Crystal  Symmetry  System  Method  Remark  Result
Pb2Pd4Sr (100) surface  I4/mcm  -  RPBE  -  energy of carbon adsorption with the revised Perdew–Burke–Ernzerhof (RPBE) functional 3.48 eV
MoAl2  Cmcm  (131) surface, slab: large  RPBE  -  energy of carbon adsorption with the revised Perdew–Burke–Ernzerhof (RPBE) functional 1.86 eV; energy of oxygen adsorption with the revised Perdew–Burke–Ernzerhof (RPBE) functional -1.28 eV; carbon adsorption energy minus oxygen adsorption energy calculated with the RPBE functional 3.15 eV
CuGa3As2Te2  P-4m2  (001) surface  RPBE  -  energy of carbon adsorption with the revised Perdew–Burke–Ernzerhof (RPBE) functional 5.16 eV
HfNi2Si2 (001) surface  I4/mmm  slab: large  RPBE  -  energy of carbon adsorption with the revised Perdew–Burke–Ernzerhof (RPBE) functional 1.76 eV
Nb5O9Sr2 (001) surface  P4/mmm  -  RPBE  -  energy of carbon adsorption with the revised Perdew–Burke–Ernzerhof (RPBE) functional 2.92 eV
Al12Pt7Y2  P-6  -  RPBE  +2.70 eV on another face  energy of carbon adsorption with the revised Perdew–Burke–Ernzerhof (RPBE) functional 2.225 eV
AlCo3Mn2 (10-12) surface  P-3m1  slab: large  RPBE  -  energy of carbon adsorption with the revised Perdew–Burke–Ernzerhof (RPBE) functional 1.068 eV; DFT-RPBE CH3 adsorption energy 0.36 eV; energy of adsorption of C minus that of CH3 using the Hammer–Hansen–Nørskov revised PBE (RPBE) functional 0.71 eV
ThScRh8B8  P-4m2  (001) surface  RPBE  -  energy of carbon adsorption with the revised Perdew–Burke–Ernzerhof (RPBE) functional 2.30 eV
Ac4LaPt4 (001) surface  C2/m  -  RPBE  -  energy of carbon adsorption with the revised Perdew–Burke–Ernzerhof (RPBE) functional 3.743 eV; DFT-RPBE CH3 adsorption energy 0.62 eV; energy of adsorption of C minus that of CH3 using the Hammer–Hansen–Nørskov revised PBE (RPBE) functional 3.12 eV
Hf3Ni3Sb4 (110) surface  I-43d  -  RPBE  relaxed again to a volume 10% larger than its try's  energy of carbon adsorption with the revised Perdew–Burke–Ernzerhof (RPBE) functional 2.13 eV
AsNaRu (100) surface  P4/nmm  -  RPBE  -  energy of carbon adsorption with the revised Perdew–Burke–Ernzerhof (RPBE) functional 1.96 eV; energy of oxygen adsorption with the revised Perdew–Burke–Ernzerhof (RPBE) functional -0.39 eV; carbon adsorption energy minus oxygen adsorption energy calculated with the RPBE functional 2.34 eV
Co2Ga4V (01-15) surface  R-3m  -  RPBE  -  energy of carbon adsorption with the revised Perdew–Burke–Ernzerhof (RPBE) functional 2.59 eV